First-principles data

Ta2Pt (I4/mmm) was studied in PET-OMat-S (machine-learned potential), where its min. optical phonon freq. at Γ (imag. as negative) equals 87.94 cm⁻¹.

Sn₇S₅Se₂ (No. 12) was studied in MACE-MPA-0 (machine-learned potential), where its cell volume per atom equals 25.9 Å^3/atom.